First-principles data

PBE+D3(BJ) gives Pb2HgS2Te (space group P3m1) a shear modulus (Hill average) of 7.11 GPa, a Young's modulus (Hill average) of 19.61 GPa, an elastic constant C11 of 63.64 GPa, an elastic constant C12 of 51.24 GPa, an elastic constant C13 of 7.17 GPa and an elastic constant C33 of 27.74 GPa.